Simulation summary

[mBEEF] Pb2Hg2S3Se [R-3m]: N(E) within ~0.2 eV of E_F = 0.061 states/eV per atom
[HSE06+D3(BJ)] Hf₃Se₄Te₂ [C2/m], -3% (100) biaxial strain: N(E) within ~0.2 eV of E_F = 0.081 states/eV per atom, total energy per atom referenced to zero strain = 14.79 meV/atom, ⟨σ_∥⟩ (tension positive) = -3.036 GPa
[r²SCAN] Ru₂Si [P-62m]: N(E) within ~0.2 eV of E_F = 0.662 states/eV per atom
[r²SCAN] 1T-TaS₂, -1.2% (0001) biaxial strain: N(E) within ~0.2 eV of E_F = 0.492 states/eV per atom, average electron speed at the Fermi level = 5.285 10⁵ m/s
[r²SCAN] TaNbSi₃C₅ [P3m1] (remark: doubtful: the average over energy may be far from the value at the Fermi level itself, and can even change the other way): N(E) within ~0.2 eV of E_F = 0.315 states/eV per atom
[BLYP+U] ErMnIr4 [F-43m] (remark: not the ground state): N(E) within ~0.2 eV of E_F = 2.646 states/eV per atom, spin polarization P close to the Fermi level = -67.81 %, maximum atom-resolved spin moment = 4.005 Bohr magnetons
[GGA-PBEsol] Zr₂GaN [R3m]: N(E) within ~0.2 eV of E_F = 0.395 states/eV per atom, average electron speed at the Fermi level = 4.384 10⁵ m/s, Hill shear modulus = 95.58 GPa, E_VRH = 237.6 GPa, single-crystal elastic constant C11 = 282.9 GPa, single-crystal elastic constant C12 = 84.20 GPa
[r²SCAN] LaYIr₂B₂N₂ [P4mm]: N(E) within ~0.2 eV of E_F = 0.203 states/eV per atom